Computed values

Compound	Symmetry	Method	Interband ε2 (3 eV)	Interband ε2 (5 eV)
Y$_{3}$Rh$_{4}$Zn	P4/mmm, No. 123	r2SCAN meta-GGA	8.9	10
LiBaPt$_{2}$Sn$_{2}$	P$\bar{3}$m1, No. 164	r2SCAN meta-GGA	7.3	6.3